DFT results

Si: silicon with 1 As and 1 B added, and 1 Si removed, in charge state −1, structure 9a3446; PBEsol; energy from the start: -0.76 eV